r2SCAN ΔSCF on r2SCAN+rVV10 geometries predicts that an N atom (bonded to 2 C and Si, and to Si of the surface) of intact adsorbed SiMe3(NMe2) on amorphous SiO2 after drying, with 1.4 free OH/nm² and exposed, strained Si centers (adsorption density 0.69 nm⁻²) (remark: its lab check passed, but had no case like this; one small patch, and a learned potential made the glass; the surface is metastable, as it has a lower form) has a N 1s binding energy (referenced to the vacuum level of the adsorbate-free surface, calibrated to one measured line) of 406.12 eV. rev-vdW-DF2 gives Al(CH3CH(CH2)CH3)2 adsorbed on Al/Ni-terminated NiAl(110) a smallest bond length between Al of the adsorbate and Ni of the surface of 2.49 Å, a shortest aluminum-aluminum bond from adsorbate to surface of 2.90 Å, a length of the longest Al-C bond within the adsorbed species of 2.03 Å and a longest carbon-carbon bond length in the adsorbate of 1.54 Å. CCSD(T)//ωB97X-D3(BJ) gives the gas-phase dissociative electron attachment e⁻ + P(iPr)Cl2 → PCl2⁻ + iPr (remark: not checked against measurements) a thermodynamic threshold (T = 0 K) of 1.23 eV. PBE0-D3(BJ)//ωB97X-D3(BJ) gives the gas-phase reaction Rh(CH2CHCH2)3 + HCl → Rh(CH2CHCH2)2Cl + CH3CHCH2 (remark: the same calculation in ωB97M-V missed its lab check on activation energies) a ΔH‡(298 K) relative to separated reactants on the singlet surface of 24.1 kJ mol⁻¹. r2SCAN gives an O atom (neighbours Zn at 1.98 Å (which has 4 O), Zn at 1.99 Å (4 O), In at 2.12 Å (5 O), In at 2.20 Å (4 O); 2.84 Å from the defect) at an O vacancy (charge +1; the missing O was bonded to 4 In; nearest metals In at 1.9 Å, In at 2.2 Å, In at 2.3 Å, In at 2.4 Å and Ga at 3.4 Å) in amorphous InGaZnO_x (In/Ga/Zn molar ratio 3/1/2) (remark: not checked against measurements; a learned potential made the glass; it may ionize in a larger cell) an isotropic component of the ¹⁷O hyperfine tensor of -91.0 MHz, an oxygen-17 principal hyperfine parameter A of smallest magnitude of -74.0 MHz, an intermediate-magnitude principal value of the ¹⁷O hyperfine tensor of -74.0 MHz and a largest-magnitude principal value of the ¹⁷O hyperfine tensor of -124 MHz. PBE0-D3(BJ) gives the gas-phase reaction SiH3(NSi2H6) → SiH2(NSi2H6) + H (NSi2H6: disilylamido) a d(Si-H) to the leaving ligand in the reactant of 1.487 Å, a cumulative Wiberg-Mayer bond order of the leaving ligand to the remaining fragment of 0.94, a relaxed force constant of the bond that breaks of 280 N/m, a Q_Bader(L), L = leaving ligand, reactant geometry of -0.68 e and an electronic dissociation energy to unrelaxed fragments of 390 kJ mol⁻¹. r2SCAN ΔSCF on r2SCAN+rVV10 geometries predicts that an O atom (bonded to C, and to Si of the surface; accepting an H bond from O) of intact adsorbed acetylacetone (enol) on clean CoSi2(111) surface with Si–Co–Si trilayer termination (adsorption density 0.91 nm⁻²) (remark: not checked against measurements) has a core-level O 1s binding-energy shift (relative to O bonded to C in gaseous Hacac, after adding the adsorbate-free surface's work function) of -0.73 eV, an initial-state part of the O 1s shift (relative to O bonded to C in gaseous Hacac, after adding the adsorbate-free surface's work function) of 1.90 eV and a final-state (screening) part of the O 1s shift (relative to O bonded to C in gaseous Hacac, after adding the adsorbate-free surface's work function) of -2.63 eV. ωB97M-V//ωB97X-D3(BJ) predicts that the dissociative (e,2e) reaction of gas-phase ScCl leading to Cl⁺ and atomic Sc (remark: not checked against measurements; a ground state's spin is unsure; spin-contaminated) has a thermodynamic threshold (T = 0 K) of 17.51 eV. PW6B95-D3(BJ)//ωB97X-D3(BJ) gives the gas-phase reaction HCl + Si(NH2)3 → H + SiCl(NH2)3 (second reactant: a molecular model of a K centre, which is a threefold Si with an unpaired electron; surface modeled: silicon nitride) (remark: not checked against measurements) a ΔH‡ (298 K, doublet path, vs. separated reactants) of 24.8 kJ mol⁻¹. HSE06 on r2SCAN geometries predicts that an O atom (bonded to 1 In and 2 Ga; 2.99 Å from the defect) at an O vacancy (charge 0; the missing O was bonded to 1 In and 2 Ga; nearest metals Ga at 1.7 Å, In at 1.9 Å, Ga at 2.4 Å, In at 3.3 Å and Ga at 3.4 Å) in non-crystalline InGaZnO4 formed by cooling at 3 kelvin per picosecond (remark: such values missed their lab check; a learned potential made the glass) has a ¹⁷O quadrupolar coupling constant C_Q of 5.00 MHz. r2SCAN-D4//ωB97X-D3(BJ) predicts that gaseous RhOI (name: iodooxorhodium) (remark: the singlet is spin-contaminated, so the true gap is probably about twice this) has an electronic energy of the singlet state with respect to the triplet state of 0.24 eV. ωB97X-D3(BJ) gives gaseous GeCl3(OSiMe3) (name: trichloro(trimethylsiloxy)germane) a zero-point energy EZP of 3.297 eV. r2SCAN gives t-phase (P42/nmc) ZrO2 with La dopants on 6.25% of cation sites and both compensating (1.56%) and uncompensated (1.56%) vacancies on the O sublattice (0 GPa, Zr30La2O62 quasirandom supercell, single configuration) (remark: the same calculation in r2SCAN+rVV10 missed its lab check) an εr^S (static, mean) of 50.9, a lowest eigenvalue of the clamped static dielectric tensor of 21.3, an intermediate principal low-frequency dielectric constant at constant strain, ionic plus electronic of 57.4 and a largest principal static dielectric constant at fixed strain of 74.0. PBEsol + non-self-consistent spin-orbit coupling on rescaled r2SCAN geometries gives a suspended (100)-oriented film, 0.44 nm in thickness, of Ru2Si (ruthenium silicide) (space group No. 62) ([001] transport at 300 K, 10 atomic layers, two Ru-terminated surfaces with an as-cut outer Ru–Si interlayer distance of 0.18 Å) (remark: not checked against measurements; functionals differ widely on its moments) a width-normalized ballistic conductance at ΔEF = -0.2 eV of 2.93 G₀/nm, a width-normalized ballistic conductance at ΔEF = -0.1 eV of 3.07 G₀/nm, a width-normalized ballistic conductance at ΔEF = +0.1 eV of 2.06 G₀/nm and a width-normalized ballistic conductance at ΔEF = +0.2 eV of 1.97 G₀/nm. r2SCAN ΔSCF on r2SCAN+rVV10 geometries predicts that an F atom (bonded to Al of the surface; accepting an H bond from O; one of 2 alike) of reacted ClF3 (split into ClFO (with O from the slab, with no bond to the surface) and 2 × F (on Al)) on amorphous Al2O3 with 7.2 OH per nm² (coverage 0.90 per nm²) (remark: its lab check passed, but had no case like this; one small patch, and a learned potential made the glass; the surface is metastable, as it has a lower form; other products may be lower) has a F 1s binding energy (referenced to the vacuum level of the adsorbate-free surface, calibrated to one measured line) of 688.96 eV. r2SCAN+rVV10 gives the reaction Si-CH3 + H2O → Si-OH + CH4 of one molecule with one Si-CH3 bond in hydrogenated amorphous silicon carbide (a-SiC:H, 42 at.% H, Si40C44H60 cell) (mean value for 3 representative bonds) (remark: barely checked against measurements; the glass is a bond-switching model; probably about 0.2 eV too low, to judge by coupled cluster on molecules) a relative TS energy ΔETS (w.r.t. the gas-phase reactant and guest-free glass) of 2.16 eV and an activation energy Ea from the lowest-energy pre-reaction state at the bond of 2.39 eV. r2SCAN+rVV10 predicts that isolated Hf atom on a suspended pristine 1H-MoS2 monolayer (remark: not checked against measurements; a trap on the path costs more to leave; assumes that the spin changes freely) has an Eb for penetration through the sheet, from the landing site of 2.48 eV. PBEsol gives randomly distributed C interstitials in Ir (space group No. 225) (defect-to-lattice-site ratio 12.0:100) a closest C···C contact of 2.57 Å, a shortest C–Ir distance of 1.92 Å and a closest Ir···Ir contact of 2.55 Å. r2SCAN+rVV10 gives a 2-atom Co cluster on Ru(0001) (lowest form found, unreacted with the surface) (remark: this method missed its lab check; the reference is hcp Co, though this method puts fcc lower) a formation energy per atom with respect to bulk metal of 0.77 eV. r2SCAN+rVV10 gives amorphous HfO2 bearing 6.7 OH per nm², with adsorbed Si2H6 (molecularly adsorbed at 0.84 per nm²) (remark: one small patch, and a learned potential made the glass; some Bader basins are ill defined) a Bader charge on the adsorbate (net, positive for electron loss) of 0.01 e. PBEsol gives wurtzite-structure Al0.67Sc0.33N with 8.33% of its cation sites occupied by B (stress-free, single Al28Sc16B4N48 special quasirandom structure, collective polarization reversal through the hexagonal-BN-like intermediate) (remark: the same calculation in r2SCAN+rVV10 missed its lab check; real films switch at far lower fields) a homogeneous-switching coercive field from the path's steepest slope, forward of 12.3 MV/cm and an Ec (intrinsic, max. path slope, backward) of 12.3 MV/cm. rev-vdW-DF2//r2SCAN+rVV10 gives the reaction H* → H(g) (desorption of a radical) at a surface Si atom on H-covered 3C-SiC(001)-2×1 (1.52 nm² surface cell) (remark: not checked against measurements) an energy change on desorption of 3.80 eV. r2SCAN predicts that interstitial Na (Na_i) in cubic SrTiO3 (space group No. 221) has a Bader charge of the Na atom in charge state +1 of 0.82 e. scalar-relativistic PBE0 gives the Cl + Rb system (two neutral atoms in free space) (lowest-lying state found, measured from the free-atom dissociation limit) (remark: not checked against measurements) an E_int at R = 1.1 Å of 86.10 eV, an E_int at R = 1.2 Å of 57.90 eV, an E_int at R = 1.3 Å of 39.76 eV, an E_int at R = 1.4 Å of 28.05 eV, an E_int at R = 1.5 Å of 19.74 eV and an E_int at R = 1.6 Å of 13.26 eV. PBE0-D3(BJ)/SMD//B3LYP-D4 gives H2SO4-promoted Si–N hydrolysis of the silicon nitride model cluster Si(NH2)3-NH2 in water (3 additional explicit water molecules, 1 M preassociated etchant, associative pathway) (remark: this method missed its lab check; in ωB97M-V/SMD it lies below a neighboring minimum, so is no barrier from that side) a Gibbs energy ΔG of transition state 2 (transfer of hydrogen) relative to the infinitely separated reactants at 25 °C of -77.7 kJ mol⁻¹. rev-vdW-DF2 predicts that BHCl2* on Mo(110) (remark: this method missed its lab check) has an adsorption energy E_ads (negative = bound) of -2.41 eV and a formation energy relative to HCl(g), BH3(g) and H2(g) of -4.19 eV. LDA gives the monoclinic P21/c polymorph of ZrO2 doped with strontium (6.25% of metal sites, each cation plane normal to the polar phase's b axis filled before the adjacent one is started) and compensated by oxygen vacancies (3.12% of oxygen sites) (supercell of Zr30Sr2O62, σij = 0 for all components) (remark: not checked against measurements) a ΔE relative to the polar Pca2_1 phase of -13.3 meV per formula unit. r2SCAN+rVV10//rev-vdW-DF2 predicts that SiH3I on the Si-terminated (110) surface of Mo3Si (remark: the same calculation in rev-vdW-DF2 missed its lab check; some starts fell apart, so it may be short-lived) has an adsorption energy E_ads (negative = bound) of -1.84 eV and a formation energy relative to SiH4(g), HI(g) and H2(g) of -2.53 eV. r2SCAN gives P21/c HfO2 with 12.5% of the cations replaced by Ti (epitaxially strained to the (111) plane of the polar phase at +2% biaxial strain, in its own lowest-energy orientation, single Hf28Ti4O64 SQS) (remark: not checked against measurements) a short lattice constant of the pseudocubic cell of 4.913 Å, an intermediate-length cell edge in the pseudocubic setting of 5.103 Å and a longest edge of the pseudocubic cell of 5.272 Å. PBEsol gives Sc-doped anatase TiO2 (3 Sc substituting for Ti and 1 interstitial Sc per 12 formula units) (minimum-energy configuration among those examined, no residual stress, sp. gr. P1, anatase parent-cell axes (a ≤ b), monodomain at constant strain and 0 K) (remark: the same calculation in r2SCAN+rVV10 missed its lab check; functionals disagree over twofold along one direction; the cell is polar, so this may be a frozen ferroelectric's response) an isotropic average of the static dielectric tensor of 38.6, a static dielectric constant along a of 34.6, a static dielectric constant along b of 60.7 and a static dielectric tensor component εcc of 20.4. HSE06 predicts that an O vacancy in amorphous In-Zn oxide (In:Zn = 1:1) (mean over sites) (remark: a learned potential made the glass; probably too shallow; leaves out levels buried in the valence band, so may be too shallow; some of its traps are shallow in r2SCAN, and may ionise in a larger cell) has an ε_def − E_CBM (occupied Kohn-Sham level), q = 0 of -0.92 eV. rev-vdW-DF2//r2SCAN+rVV10 predicts that the reaction Mo(cht)(CO)3 → C10H7MoO3* + H* (by C-H scission; Mo(cht)(CO)3 = tricarbonyl(cycloheptatriene)molybdenum) at a full inhibitor layer of acetic acid (bound by AcOH → C2H3O2* + ½ H2; 7.4 per nm²), less one molecule per cell, on clean W(110) surface (1.48 nm² supercell) (remark: not checked against measurements; a product has no bond to the surface, and might desorb) has an energy of the adsorbed products relative to the separated reactants of 0.27 eV.